crystal; symmetry; system; method; remark; result
A-type La₂O₃; -; Hf-on-La substitution neighboring a missing La atom, charge -2, on the O site with 4 La at 2.37 to 2.45 Å, atom: O with 3 La at 2.29 to 2.32 Å, 2.5 Å from the defect; r2SCAN ΔSCF; such values missed their lab check; "O 1s core-level shift relative to the same site in the perfect crystal -0.57 eV; O 1s core-level binding energy shift relative to the average over O sites in the perfect crystal -0.44 eV; initial-state term of ΔEB(O 1s) (defective minus perfect crystal, same site) -0.54 eV; final-state contribution to the O 1s core-level shift relative to the same site in the perfect crystal -0.03 eV"
Ru(Me-amd)2(CO)2 adsorbed on Ru(10-15) precovered with 23.6 B per nm²; -; 1.69 nm² cell, Me-amd: N,N'-dimethylacetamidinate; optB88-vdW//rev-vdW-DF2; "the same calculation in rev-vdW-DF2 missed its lab check on clean surfaces; an adsorbed state may be short-lived; the search may have missed a lower arrangement of the layer; the clean surface was searched harder than the layer; it binds differently on the clean surface"; adsorption energy difference from the bare surface (positive if weaker) 1.83 eV
aqueous Si(OH)₃-OSiH₃ + H₃PO₄ reaction (Si–O cleavage, SiO₂ cluster model); -; no further explicit solvent waters, etchant at 1 M, associative pathway; LC-ωPBE-D3(BJ)/SMD//B3LYP-D4; this method missed its lab check; "Gibbs free energy of the reactant complex relative to the separated reactants at 25 °C 13.0 kJ/mol; free energy of TS1 (Si–O formation with H transfer) relative to the isolated reactants at 25 °C 74.5 kJ/mol; relative Gibbs energy of the intermediate adduct (25 °C, separated reactants taken as zero) 57.6 kJ/mol; ΔG of the product complex vs. separated reactants (25 °C) 23.9 kJ/mol"
RhAl; Pm-3m; K migration by the vacancy mechanism, on Rh's site, paired with a vacancy of Rh; RPBE on r2SCAN geometries; "the same calculation in r2SCAN missed its lab check; may not be converged with the cell's size; an upper bound"; diffusion activation energy at constant vacancy concentration 2.72 eV
HF-modified (3.4 nm⁻²) reconstructed a-InGaZnO₄ surface with OH; -; recoil ejection of ZnF from the surface, ZnF incl. shared ligands, outward surface-normal kick, 3 Zn-O, 1 F-Zn surface bonds, Zn 1.29 Å below the top atom, 1.16 nm² cell, 0 K; r2SCAN; a learned potential made the glass; "mean length of its Zn–O bonds with the surface prior to the kick 1.95 Å; F–Zn distance (bond to the surface, before recoil) 2.14 Å; Zn-F interatomic distance within the group, before the kick 1.94 Å; total Bader charge of the group before recoil 0.57 e; net atomic charge from Bader analysis of the Zn atom about to be kicked 1.34 e; average Bader charge on the bonded O neighbours prior to recoil -1.30 e"
α-cristobalite SiO₂(101) surface with 4.9 single silanol groups per nm²; -; "Br atom (in Br2Sb; bonded to Sb; one of 2 alike) of the adsorbed product of the step O-H* + SbBr3 → O-SbBr2* + HBr, adsorption density 0.61 nm⁻²"; HSE06 ΔSCF on r2SCAN+rVV10 geometries; "its lab check passed, but had no case like this; the product may have lower forms; less sure, as electrons probably drifted into a level that the hole pulls down"; Br 3d5/2 binding energy (referenced to the vacuum level of the adsorbate-free surface, calibrated to one measured line) 74.91 eV
adatom of fluorine on the (111)-oriented palladium surface; -; most favorable site, 1.7 F atoms nm⁻²; r2SCAN+rVV10 on rescaled rev-vdW-DF2 geometries; the same calculation in rev-vdW-DF2 missed its lab check on pure metals; chemisorption energy of F relative to HF(g) − ½ H₂(g), negative if exothermic 0.27 eV
gas-phase dissociative ionization e⁻ + VCl3(NHtBu) → VCl2(NHtBu) + Cl⁺ + 2 e⁻; -; -; PBE0-D3(BJ)//ωB97X-D3(BJ); not checked against measurements; thermochemical threshold Eth(0 K) 16.31 eV